Calculations on HgSnN<sub>2</sub> (I-42d, No. 122) with optB88-vdW yield a compression modulus of 104 GPa.
Calculations on LiSc2TaO6 (R3) (+2.25% biaxial strain in the (0001) plane) with WC yield an elastic strain energy of 11.01 meV per atom and an avg. in-plane stress (+ = tension) of 6.789 GPa.
With HSE06, we obtain for SrPtTeO<sub>6</sub> (P312, No. 149) a calculated E<sub>gap</sub> of 4.05 eV.
Calculations on Pt<sub>2</sub>Al<sub>3</sub> (P-3m1, No. 164) with PBEsol yield a calculated E<sub>gap</sub> of 0.00 eV.
With HSE06, we obtain for CdGaAsS (R3m, No. 160) (+1% biaxial strain in the (0001) plane) a calculated min. direct gap of 1.352 eV.
Calculations on Ti<sub>3</sub>N<sub>2</sub> (R3m, No. 160) (on the lattice of Hf3N2) with HSE06 yield a DOS within ~0.2 eV of E<sub>F</sub> of 0.488 states/eV per atom.
With PBEsol, we obtain for ordered Hf<sub>0.5</sub>Ti<sub>0.5</sub>W<sub>3</sub> (Cmmm, No. 65) a DOS within ~0.2 eV of E<sub>F</sub> of 0.894 states/eV per atom, a Voigt–Reuss–Hill shear modulus of 82.02 GPa, a modulus of elasticity (Hill average) of 222.5 GPa, a ν<sub>VRH</sub> of 0.356, a v<sub>L</sub> (polycrystal) of 4.623 km s⁻¹ and an aggregate shear-wave velocity V<sub>S</sub> of 2.183 km s⁻¹.
With LDA, we obtain for Hg<sub>2</sub>SiTe<sub>4</sub> (I-42m, No. 121) a Debye temperature from elastic constants of 147.0 K.
With HSE06, we obtain for CdHg<sub>3</sub>Se<sub>2</sub>STe (Cm, No. 8) (remark: doubtful: the gap is so narrow that the bands may be inverted) a hole effective mass m<sub>h</sub>* harmonically averaged over directions of 0.080 m0.
With r2SCAN, we obtain for Cu<sub>4</sub>Sn (I4/m, No. 87) (+0.8% biaxial strain in the (001) plane) an ε<sub>⊥</sub> (normal to the (001) plane) of -1.362 %.
With r2SCAN, we obtain for CaZnSi (P6<sub>3</sub>/mmc, No. 194) a volume of 21.0 Å³ per atom.
With r2SCAN, we obtain for Mo<sub>2</sub>Ru (I4/mmm, No. 139) a volume of 15.1 Å³ per atom.
With PBEsol, we obtain for SrLi2GeS2Se2 (C2) an avg. distance from Li to its 4 NNs of 2.503 Å.
With LDA, we obtain for P<sub>2</sub>Te (P2<sub>1</sub>/m, No. 11) (on the lattice of P2Se) a DOS within ~0.2 eV of E<sub>F</sub> of 0.297 states/eV per atom.
With TM, we obtain for CaMgAg<sub>4</sub>Se<sub>8</sub> (I-4, No. 82) (remark: doubtful: the cell and its end members may not have kept one structure) a mixing energy relative to CaAg<sub>2</sub>Se<sub>4</sub> and MgAg<sub>2</sub>Se<sub>4</sub> in the I41/a structure of 1.170 meV per atom.
With PBEsol, we obtain for ErSF (P4/nmm) (remark: not the ground state) a unit-cell edge length a of 3.723 Å, a unit cell dimension c of 6.750 Å, a ρ of 7.750 g/cc and a ⟨d<sub>NN</sub>⟩ of 2.531 Å. When it is measured, a = 3.74, c = 6.78 Å (α (PbFCl type), X-ray powder diffraction) and the density is 7.63 g/cm³ (tetragonal PbFCl type, X-ray density).
Calculations on AuAg3 (Pmm2) with PBEsol yield a unit-cell edge length a of 2.844 Å, a b of 4.723 Å, a unit cell dimension c of 4.987 Å, a ρ of 12.91 g/cc and a ⟨d<sub>NN</sub>⟩ of 2.844 Å.
With HSE06+BSE, we obtain for HfSn<sub>3</sub>O<sub>8</sub> (P-4m2, No. 115) (-0.5% uniaxial strain along [001]) an index of refraction at 589 nm (excitons included) of 1.970.
Calculations on ScMn<sub>3</sub>Pb<sub>2</sub> (P-3m1, No. 164) with PBEsol (remark: not the ground state) yield a compression modulus of 90 GPa.
Calculations on K<sub>2</sub>ThSb<sub>2</sub> (P-3m1, No. 164) with MS1 yield a ΔH<sub>f</sub> of -0.53 eV/atom.
With PBEsol, we obtain for Sr<sub>2</sub>CaRuS<sub>6</sub> (I4/m, No. 87) a compression modulus of 71 GPa.
With PBEsol, we obtain for Sc4ZrTi3In4 (C2/m) a magnetization M of 0.44 μ_B/atom.
With PET-OMat-S (machine-learned potential), we obtain for Lu<sub>2</sub>BiAsO<sub>8</sub> (C2, No. 5) a volume of 12.3 Å³ per atom.
Calculations on RuPdNi<sub>2</sub>Ge<sub>2</sub> (P4mm, No. 99) with HSE06 yield a DOS within ~0.2 eV of E<sub>F</sub> of 0.286 states/eV per atom.
Calculations on Bi<sub>2</sub>AsS<sub>2</sub> (C2/m, No. 12) with PBEsol (remark: doubtful: the gap is so narrow that the bands may be crossed or inverted) yield a calculated E<sub>gap</sub> of 0.11 eV.
With MACE-MPA-0 (machine-learned potential), we obtain for MnCoRuSn (Pmmm, No. 47) (remark: without LO-TO splitting) a highest-frequency Γ mode without LO–TO splitting of 249 cm^-1.
With r2SCAN+SOC, we obtain for Ba2SnGe (Amm2) (+2.25% biaxial strain in the (001) plane, other dimensions held) a DOS within ~0.2 eV of E<sub>F</sub> of 0.287 states/eV per atom and a mean Fermi speed of 3.349 10⁵ m/s.
Calculations on MgHg2ZnTe4 (P3m1) with PET-OMat-S+D3(BJ) (machine-learned potential) yield a ΔH<sub>f</sub> of -0.32 eV/atom.
Calculations on Cu3Au-type Pt<sub>3</sub>Cd (on the lattice of Pt3In) with r2SCAN yield a DOS within ~0.2 eV of E<sub>F</sub> of 0.893 states/eV per atom and a mean Fermi speed of 4.467 10⁵ m/s.
Calculations on Ba<sub>2</sub>ZrNbO<sub>6</sub> (Fm-3m, No. 225) (at 4 GPa) with r2SCAN yield a DOS within ~0.2 eV of E<sub>F</sub> of 0.213 states/eV per atom.
Calculations on BeS (R-3m, No. 166) with r2SCAN+D3(BJ) yield a volume of 15.5 Å³ per atom.
Calculations on As<sub>5</sub>P<sub>3</sub> (P3m1, No. 156) (+1% uniaxial strain along [11-20]) with rVV10 (remark: without LO-TO splitting) yield a highest-frequency Γ mode without LO–TO splitting of 371 cm^-1.